Calculations on rhombohedral FePSe<sub>3</sub> in R-3, No. 148 with rev-vdW-DF2 (remark: doubtful: it relaxed to a cell whose proportions differ from the given one's by over 8%) yield a DOS within ~0.2 eV of E<sub>F</sub> of 0.616 states/eV per atom. Calculations on rhombohedral SiMoN<sub>2</sub> in R-3m, No. 166 with DFT (PBE) yield a DOS within ~0.2 eV of E<sub>F</sub> of 0.319 states/eV per atom and a mean Fermi velocity ⟨v<sub>F</sub>⟩ of 5.665 10⁵ m/s. Calculations on NbTi3Si2Ge2 in Pmm2 (+1.6% biaxial strain in the (001) plane, other dimensions held) with DFT (PBEsol) yield a DOS within ~0.2 eV of E<sub>F</sub> of 0.519 states/eV per atom, a strain energy of 8.495 meV atom⁻¹ and a ⟨σ<sub>∥</sub>⟩ (tension positive) of 5.585 GPa. With r2SCAN meta-GGA, we obtain for monoclinic Nb<sub>2</sub>W<sub>2</sub>Mo in Cm, No. 8 (+3% equibiaxial strain in (001)) a DOS within ~0.2 eV of E<sub>F</sub> of 0.522 states/eV per atom, a strain energy of 31.39 meV atom⁻¹ and a ⟨σ<sub>∥</sub>⟩ (tension positive) of 10.31 GPa. Calculations on tetragonal HfZr<sub>2</sub>N<sub>3</sub> in I4/mmm, No. 139 (biaxially strained by +2% in the (100) plane, cell otherwise fixed) with DFT (PBEsol) yield a DOS within ~0.2 eV of E<sub>F</sub> of 0.318 states/eV per atom, a strain energy of 17.71 meV atom⁻¹ and a ⟨σ<sub>∥</sub>⟩ (tension positive) of 11.83 GPa. With DFT (PBEsol), we obtain for tetragonal BaCrSb<sub>2</sub> in I4/mmm, No. 139 (uniaxial strain ∥ [001]: -2.25%, transverse dimensions constant) a DOS within ~0.2 eV of E<sub>F</sub> of 0.751 states/eV per atom, a largest on-site spin moment of 2.963 μ_B, a strain energy of 3.022 meV atom⁻¹ and a longitudinal stress in uniaxial tension (+) or compression (−) of -1.487 GPa. Calculations on KMgWNbO6 in F-43m with DFT (PBE) yield a DOS within ~0.2 eV of E<sub>F</sub> of 0.274 states/eV per atom. With RPBE, we obtain for α-TiO in C2/m a DOS within ~0.2 eV of E<sub>F</sub> of 0.394 states/eV per atom. Calculations on orthorhombic nickel monogermanide (biaxially strained by -3% in the (010) plane, cell otherwise fixed) with DFT-LDA yield a DOS within ~0.2 eV of E<sub>F</sub> of 0.283 states/eV per atom. Calculations on monoclinic ordered W<sub>0.25</sub>Mo<sub>0.75</sub> in C2/m, No. 12 (-1% equibiaxial strain in (010)) with DFT (PBEsol) yield a DOS within ~0.2 eV of E<sub>F</sub> of 0.566 states/eV per atom, a strain energy of 5.195 meV atom⁻¹ and a ⟨σ<sub>∥</sub>⟩ (tension positive) of -5.102 GPa. Calculations on tetragonal RuCoAl<sub>2</sub> in P4/mmm, No. 123 (under uniaxial strain of +1% in the [110] direction) with DFT (PBEsol) yield a DOS within ~0.2 eV of E<sub>F</sub> of 0.605 states/eV per atom, a mean Fermi velocity ⟨v<sub>F</sub>⟩ of 3.990 10⁵ m/s, a strain energy of 0.910 meV atom⁻¹ and a longitudinal stress in uniaxial tension (+) or compression (−) of 2.455 GPa. Calculations on tetragonal MgSnS<sub>2</sub> in P4/mmm, No. 123 (in the unit cell of MgPbS<sub>2</sub>) with revPBE+D3(BJ) yield a DOS within ~0.2 eV of E<sub>F</sub> of 0.052 states/eV per atom.